| Formula | System | Functional | Remark | C_Q (e²qQ/h) of ⁶⁷Zn [MHz] |
|---|---|---|---|---|
| amorphous InGaZnO4 (cooled at 3 K/ps) | Zn atom (bonded to 5 O at 1.89 to 2.33 Å), defect-free, quenched sample 1 | r2SCAN with semicore states | such values missed their lab check; a learned potential made the glass; the sign means little, as η is near 1 | -27.3 |